Relaxed structures from a DFT study of Mn on Ga's site next to Si on Ga's site in GaN (P63mc)

They can include metastable forms, forms that only their symmetry keeps from distorting, and reference structures, such as a clean host or a free molecule. Many lattices were held, and may come from another functional. Learned potentials proposed many of the starting structures, and made any amorphous part.

A supercell with the defect (76 Ga, 1 Mn, 78 N and 1 Si atoms, charge +1, net moment 4 μB), relaxed in HSE06:
156
Lattice="11.1438 -2.7574 5.1846 -1.592 -8.2721 10.3692 6.3679 -5.5148 -10.3692" pbc="T T T"
N 7.955 -6.432 -8.413
Ga 6.366 -7.355 -7.773
N 6.363 -7.365 -5.806
N 9.546 -7.353 -5.815
N 12.735 -7.352 -5.821
N 4.781 -4.589 -5.836
Ga 6.349 -9.201 -5.189
Ga 9.543 -9.19 -5.177
Ga 4.775 -6.424 -5.192
Ga 7.954 -6.437 -5.181
Ga 11.141 -6.436 -5.181
N 6.225 -9.271 -3.172
N 9.508 -9.2 -3.215
N 12.724 -9.192 -3.226
N 15.92 -9.187 -3.226
N 7.931 -6.463 -3.219
N 4.77 -6.427 -3.236
N 11.132 -6.442 -3.226
N 3.179 -3.668 -3.239
N 6.367 -3.676 -3.239
Si 4.756 -10.121 -2.607
Ga 7.937 -10.141 -2.571
Ga 11.129 -10.113 -2.592
Ga 14.323 -10.108 -2.593
Ga 6.33 -7.35 -2.572
Ga 9.54 -7.358 -2.582
Ga 12.732 -7.353 -2.592
Ga 15.926 -7.342 -2.607
Ga 4.77 -4.58 -2.595
Ga 7.951 -4.603 -2.593
N 4.732 -10.135 -0.853
N 6.369 -12.871 -0.646
N 7.976 -10.163 -0.607
N 11.145 -10.113 -0.638
N 14.331 -10.117 -0.629
N 9.541 -7.36 -0.63
N 12.736 -7.355 -0.638
N 3.18 -7.348 -0.645
N 6.332 -7.306 -0.613
N 4.765 -4.573 -0.641
N 7.963 -4.59 -0.639
N 11.144 -4.599 -0.64
N 3.179 -1.831 -0.642
Ga 7.975 -11.988 0.013
Ga 11.149 -11.951 -0.002
Ga 14.344 -11.955 -0.018
Ga 4.779 -11.948 -0.04
Mn 6.394 -9.175 -0.028
Ga 9.559 -9.197 0.012
Ga 12.736 -9.193 -0.005
Ga 4.751 -6.399 0.011
Ga 7.959 -6.422 0.01
Ga 11.142 -6.438 -0.001
Ga 14.328 -6.429 -0.01
Ga 3.175 -3.665 0.002
Ga 6.368 -3.675 0
Ga 1.586 -0.924 0.001
N 4.788 -11.928 1.914
N 3.207 -9.193 1.913
N 6.418 -9.165 1.915
N 9.553 -14.709 1.955
N 7.976 -11.957 1.96
N 11.176 -11.953 1.955
N 14.456 -12.022 1.985
N 9.571 -9.192 1.96
N 12.755 -9.213 1.952
N 1.592 -6.434 1.959
N 4.775 -6.422 1.959
N 7.975 -6.415 1.959
N 11.151 -6.435 1.954
N 3.178 -3.672 1.959
N 6.37 -3.675 1.955
N 9.569 -3.648 1.953
Ga 6.371 -12.865 2.586
Ga 9.57 -12.875 2.598
Ga 12.749 -12.885 2.597
Ga 4.794 -10.1 2.567
Ga 7.987 -10.116 2.588
Ga 11.157 -10.114 2.598
Ga 14.346 -10.109 2.596
Ga 3.188 -7.353 2.582
Ga 9.559 -7.35 2.596
Ga 12.742 -7.358 2.589
Ga 6.38 -7.326 2.585
Ga 1.589 -4.594 2.597
Ga 4.773 -4.585 2.6
Ga 7.969 -4.577 2.595
Ga 11.146 -4.595 2.592
Ga 3.181 -1.835 2.597
Ga 6.365 -1.841 2.595
N 14.328 -15.626 4.542
N 6.364 -12.872 4.542
N 9.555 -12.87 4.55
N 12.735 -12.868 4.541
N 1.597 -10.104 4.534
N 4.788 -10.103 4.52
N 7.96 -10.113 4.541
N 11.145 -10.112 4.548
N 3.184 -7.354 4.538
N 6.368 -7.35 4.538
N 9.551 -7.353 4.549
N 12.736 -7.354 4.543
N 7.959 -4.589 4.548
N 11.141 -4.596 4.545
N 1.578 -4.593 4.565
N 4.768 -4.591 4.556
Ga 14.328 -11.945 5.143
Ga 12.733 -14.708 5.184
Ga 7.959 -11.952 5.181
Ga 4.779 -11.943 5.176
Ga 11.142 -11.947 5.187
Ga 3.19 -9.191 5.175
Ga 6.375 -9.187 5.181
Ga 9.552 -9.193 5.181
Ga 12.729 -9.188 5.187
Ga 1.595 -6.438 5.18
Ga 4.775 -6.433 5.181
Ga 7.96 -6.429 5.179
Ga 11.145 -6.434 5.182
Ga 6.365 -3.675 5.188
Ga 9.552 -3.679 5.187
N 12.735 -14.705 7.134
N 7.954 -11.958 7.138
N 11.147 -11.95 7.14
N 3.184 -9.194 7.129
N 6.369 -9.19 7.137
N 9.55 -9.196 7.137
N 1.591 -6.439 7.137
N 4.774 -6.435 7.138
N 7.958 -6.43 7.135
N 11.145 -6.433 7.138
Ga 9.551 -12.873 7.775
Ga 12.746 -12.865 7.762
Ga 1.587 -10.101 7.772
Ga 4.777 -10.111 7.773
Ga 7.959 -10.115 7.774
Ga 11.142 -10.111 7.777
Ga 3.19 -7.362 7.776
Ga 6.37 -7.351 7.775
Ga 9.55 -7.353 7.754
Ga 0.007 -7.339 7.78
N 4.781 -10.112 9.727
N 7.968 -10.104 9.739
N 11.137 -10.105 9.741
N 3.199 -7.37 9.73
N 6.38 -7.35 9.74
N 9.552 -7.352 9.71
Ga 7.965 -11.947 10.365
Ga 11.144 -11.95 10.36
Ga 3.188 -9.203 10.369
Ga 6.367 -9.193 10.364
Ga 9.552 -9.174 10.351
N 11.132 -11.923 12.317
N 6.37 -9.192 12.319
N 9.551 -9.042 12.354
Ga 7.953 -10.092 12.967
